DFT results

Nb5Bi (space group Cmmm)
functional: HSE06
mean density of states in a window of roughly ±0.2 eV centred on E$_{F}$: 0.563 states/eV per atom

AlRhRuNb(110) slab (space group P4mm), 6.3 Å film
functional: HSE06
mean density of states in a window of roughly ±0.2 eV centred on E$_{F}$: 0.368 states/eV per atom

ThPtAl (space group P-62m)
functional: TASK
mean density of states in a window of roughly ±0.2 eV centred on E$_{F}$: 0.351 states/eV per atom

Ga$_{2}$PdIrLa(100) slab (space group P4/nmm), 8.5 Å film
functional: PBEsol
mean density of states in a window of roughly ±0.2 eV centred on E$_{F}$: 0.662 states/eV per atom

Pb$_{2}$AlHf$_{5}$(101) slab (space group I4/mcm), 12.3 Å film
functional: PBEsol
mean density of states in a window of roughly ±0.2 eV centred on E$_{F}$: 0.966 states/eV per atom

Au3Ag (space group P63/mmc), (0001) surface, 7.2 Å film
functional: MS0
mean density of states in a window of roughly ±0.2 eV centred on E$_{F}$: 0.366 states/eV per atom

Ni$_{4}$MnGe(100) slab (space group C2/m), 3.7 Å film
functional: HSEsol
remark: doubtful
mean density of states in a window of roughly ±0.2 eV centred on E$_{F}$: 0.270 states/eV per atom

Al$_{2}$WV$_{3}$C$_{2}$ (space group P3m1)
functional: r²SCAN+SOC
mean density of states in a window of roughly ±0.2 eV centred on E$_{F}$: 0.530 states/eV per atom